{"compound": "4H-SiC", "space_group": "P63mc", "system": "H in an interstitial position next to Mg on the Si site, 4H polytype, charge 0, spin 1/2, on the quasi-cubic site of Si, about C1 symmetry, nucleus: C with 3 Si at 1.82 to 1.84 Å and 1 Mg at 2.06 Å, 3.5 Å from the atom with the most spin", "method": "r2SCAN on HSE06 geometries", "remark": "in a test radical the isotropic part was over 25% off the all-electron value", "isotropic ¹³C hyperfine coupling constant [MHz]": 17.2, "¹³C anisotropic hyperfine parameter b (A∥ = a + 2b) [MHz]": 13.0}
{"compound": "diamond (C)", "system": "divacancy (V2), charge 0, spin 1, about C2 symmetry, nucleus: C with 3 C at 1.49 to 1.51 Å, with the most spin, mean of 2 alike", "method": "PBEsol on HSE06 geometries", "remark": "the ground state is unsure; may be spin-contaminated", "isotropic ¹³C hyperfine coupling constant [MHz]": 68.3, "¹³C anisotropic hyperfine parameter b (A∥ = a + 2b) [MHz]": 17.6, "N↑ − N↓ in the atom's Voronoi cell [electrons]": 0.336}